{"compound": "wurtzite GaN", "system": "complex of a lithium atom occupying a gallium lattice site and an oxygen atom occupying a nitrogen lattice site (Li_Ga–O_N), spin state with total moment 1 μB for defect charge 0 and 0 μB for defect charge -1", "method": "r2SCAN", "ΔQ in the one-dimensional configuration coordinate diagram (0/-1) [amu^½ Å]": 1.31, "largest atomic displacement between the 0 and -1 charge states [Å]": 0.17}
{"compound": "α-Al2O3", "system": "complex of a zinc atom occupying an aluminum lattice site and an interstitial hydrogen atom (Zn_Al–H_i), spin state with total moment 1 μB for defect charge +1 and 0 μB for defect charge 0", "method": "HSE06", "ΔQ in the one-dimensional configuration coordinate diagram (+1/0) [amu^½ Å]": 2.00, "largest atomic displacement between the +1 and 0 charge states [Å]": 0.16}
{"compound": "cubic GaP", "system": "hafnium atom occupying a gallium lattice site (Hf_Ga), spin state with total moment 1 μB for defect charge 0 and 2 μB for defect charge -1", "method": "HSE06", "ΔQ in the one-dimensional configuration coordinate diagram (0/-1) [amu^½ Å]": 1.01, "largest atomic displacement between the 0 and -1 charge states [Å]": 0.03}
{"compound": "hexagonal La2O3", "space_group": "P-3m1", "system": "C on O's site, net spin 1 μB at charge +5 and 0 μB at charge +4, in a metastable form at charge +4", "method": "DD-r2SCAN", "remark": "one charge is never the lowest (negative U); an unsure charge correction", "ΔQ in the one-dimensional configuration coordinate diagram (+5/+4) [amu^½ Å]": 2.76, "largest atomic displacement between the +5 and +4 charge states [Å]": 0.24}